Computed values

Within HISS, a neutral tellurium-site vacancy (V_Te) in a sheet of RhTeBr (36-atom simulation cell) (remark: doubtful: the k-mesh, or the interpolation on it, may be too coarse) is found to have an electron affinity χ of 5.78 eV.
The (001) surface of scheelite-type ScVO4 [I41/a] (7.9 Å film) was studied in HSE06, where its electron affinity χ equals 4.86 eV.
Within PBEsol+D3(BJ), the (1 0 0) facet of GaIn5Sb6 [No. 5] (6.8 Å thin film) is found to have an electron affinity χ of 4.20 eV.
The (10-10) surface of CsVMo2O8 [P-3m1] (4.9 Å film) was studied in PBEsol, where its electron affinity χ equals 4.76 eV.
A freestanding sheet of Sb2SeTe2 [No. 2] (1 ML) was studied in LAK, where its electron affinity χ equals 4.12 eV.
The (11-20) surface of KAsF6 [R-3m] (11.2 Å film) was studied in WC, where its electron affinity χ equals 4.97 eV.
Within MS-B86bl, the (1 0 0) facet of Hg2Cd2MgTe5 [No. 44] (9.2 Å thin film) is found to have an electron affinity χ of 3.90 eV.
Within r2SCAN, the (010) surface of CaZnAs [C2/m] (8.4 Å film) is found to have an electron affinity χ of 2.67 eV.